Simulation summary

At the PBEsol on r2SCAN geometries level, Ru_i in amorphous Al2SiO5 (mean over cells' lowest sites) (remark: not checked against measurements; a learned potential made the glass) shows a transition level ε(0/-) measured from the VBM of 3.28 eV. At the r2SCAN + a Boltzmann size-effect model level, tetragonal CaPd2P2 (I4/mmm, no. 139) (averaged over orientations, single crystal with fully diffuse surfaces) (remark: not checked against measurements; its bulk resistivity comes from a calculation that missed its lab check) shows a line resistivity at 295 K (5 nm CD, aspect ratio 1) of 54.4 micro-ohm cm, a line resistivity at 295 K (10 nm CD, aspect ratio 1) of 39.4 micro-ohm cm, a line resistivity at 295 K (20 nm CD, aspect ratio 1) of 31.7 micro-ohm cm and a line resistivity at 295 K (50 nm CD, aspect ratio 1) of 27.2 micro-ohm cm. At the DFT-HSE06 level, tetragonal Sc2RuIn (P4/mmm, no. 123) (r2SCAN structure) shows an average Fermi velocity of 8.21 ×10⁵ m/s. According to harmonic transition-state theory on r2SCAN+rVV10//rev-vdW-DF2, the reaction CH3C(CH2)CH2* → tmm* + H* on Si-terminated tetragonal MoSi2(112) (tmm: trimethylenemethane) (remark: the same calculation in rev-vdW-DF2 missed its lab check on barriers) has a log10 of the forward rate constant in s⁻¹ at 200 °C of 4.0, a log10 of the forward rate constant in s⁻¹ at 300 °C of 5.6, a log10 of the forward rate constant in s⁻¹ at 400 °C of 6.7 and a base-10 logarithm of the per-site reverse rate constant in s⁻¹ at 300 °C and unit coverages of 2.2. At the RPBE level, the CsCl-type RuAl Σ3 (111)[1-10] symmetric tilt boundary with Ru replacing Al (1.62 solute atoms per nm²) (remark: not checked against measurements) shows a segregation energy from the same sort of site in bulk RuAl (negative if bound) at the most stable site of -0.52 eV. At the DFT-r2SCAN level, cubic nickel monoaluminide (Pm-3m, no. 221) (in shear on (123) along [-1-11], other stresses relaxed) shows a Ni–Ni distance for the most elongated Ni–Ni neighbor pair under 0% shear strain of 2.860 Å, a Ni–Ni distance for the most elongated Ni–Ni neighbor pair under 1.4% shear strain of 2.885 Å, a Ni–Ni distance for the most elongated Ni–Ni neighbor pair under 3.5% shear strain of 2.923 Å, a Ni–Ni distance for the most elongated Ni–Ni neighbor pair under 7% shear strain of 2.989 Å, a Ni–Ni distance for the most elongated Ni–Ni neighbor pair under 10.5% shear strain of 3.056 Å and a Ni–Ni distance for the most elongated Ni–Ni neighbor pair under 14% shear strain of 3.125 Å. According to DFT (LDA), layered hexagonal (held flat) GaN with Zn on 8.33% of the cation sites and Ti on 8.33% of the cation sites (stress-free, one quasi-random Ga40Zn4Ti4N48 cell) (remark: not checked against measurements) has a unit-cell dimension a of 3.294 Å and a c-axis lattice parameter of 4.637 Å. According to scalar-relativistic PBE0, a free pair of neutral germanium and silver atoms (lowest electronic state found, relative to the separate atoms) (remark: not checked against measurements) has an interaction potential at an internuclear distance of 2.2 Å of -1.363 eV. According to DFT-HSE06, substitutional Er on the Ga site in beta-gallium(III) oxide (C2/m, no. 12) (on the 4i site with 6 O neighbours at a mean 2.00 Å, with the pure elements as reservoirs) (remark: the guest's 4f shell is frozen; not checked against measurements) has a defect formation energy E^f for a mid-gap Fermi level of -3.35 eV, a favored charge state for the Fermi level at the gap center of 0.00 e and a formation energy in the 0 charge state with the Fermi level at the valence band maximum of -3.35 eV. At the DFT-HSE06 level, an N atom (bonded to 1 Al at 1.83 Å and 3 Ga at 1.93 to 1.96 Å; 1.1 Å into the GaN from the interface at the N face (000-1) of GaN) in a stack of Al2O3 layer on the (0001) surface of GaN (remark: one small model of the interface; the glass has partly ordered) shows a net charge on N from ground-state IAO population analysis of -0.93 e. According to HISS, hafnium on the indium site near the interface of a-HfO2 on a-In2O3 (3.0 Å into the amorphous In2O3 from interface 1) (remark: one site in one model; shallow levels aren't counted; includes a wider rearrangement of the stack) has a stable charge state at the a-In2O3 VBM of 3 e and a stable charge q with the Fermi energy at the amorphous In2O3 conduction-band edge of 1 e. According to DFT-r2SCAN, a Zn atom (bonded to 4 O; 3.66 Å from the defect) at an O vacancy holding one H (charge +1; as H on metal; the missing O was bonded to 2 Ga and 2 Zn; nearest metals Zn at 1.7 Å, Ga at 1.7 Å, Ga at 2.3 Å, Zn at 2.6 Å and Zn at 3.6 Å) in amorphous-phase InGaZnO4 (remark: such values missed their lab check; a learned potential made the glass) has a zinc-67 quadrupolar coupling C_Q of 20.5 MHz and a η_Q of 0.48. At the optB88-vdW//rev-vdW-DF2 level, CH2C(O)O adsorbed on Ir(211) (remark: the same calculation in rev-vdW-DF2 missed its lab check) shows a ΔE_f (vs. CH4(g), H2O(g), H2(g)) of 1.63 eV. According to r2SCAN+rVV10, an adatom of Se on the Se face on free-standing monolayer MoSSe (Janus 2H) has a favoured charge state q for E_F in the middle of the gap of 0.00 e. At the rev-vdW-DF2 level, SiBr2I2(ads) → SiBr2I(ads) + I(ads) on Si-terminated Mo3Si(110) (remark: not checked against measurements) shows a reaction energy with each species adsorbed separately of -0.47 eV. At the TASK on r2SCAN geometries level, InAs (F-43m) with Be on 6.25% of the In sites (1.1×10²¹ cm⁻³) (periodic array of neutral dopants, at the undoped r2SCAN+rVV10 lattice, no spin-orbit coupling) (remark: the same calculation in HSE06 missed its lab check) shows an absorption-edge blueshift of 0.627 eV, a free-hole optical mass m_opt of 0.503 m_e and an unscreened plasma frequency of 1.74 eV.